| Formula | Case | Theory | Remark | Position of the -1/-2 charge transition level relative to the valence-band maximum of 4H-SiC [eV] | Position of the -2/-3 charge transition level relative to the valence-band maximum of 4H-SiC [eV] |
|---|---|---|---|---|---|
| missing Si atom near the SiO2/4H-SiC(1-100) interface | in 4H-SiC, d = 2.8 Å from interface 1, site CN = 4 (C) | DFT (r2SCAN) | one site in one model; the same calculation in HSE06 missed its lab check | 1.88 | 2.53 |